Calculated properties

a two-atom system of uncharged Al and Zn in free space (best candidate found for the electronic ground state) was studied in scalar-relativistic r2SCAN, where its energy of the next electron configuration found above the lowest (1.5 Å apart) equals 0.21 eV, its energy of the next electron configuration found above the lowest (1.6 Å apart) equals 0.02 eV, its energy of the next electron configuration found above the lowest (1.8 Å apart) equals 0.46 eV, its energy of the next electron configuration found above the lowest (2 Å apart) equals 0.86 eV, its energy of the next electron configuration found above the lowest (2.2 Å apart) equals 0.98 eV and its energy of the next electron configuration found above the lowest (2.4 Å apart) equals 0.71 eV.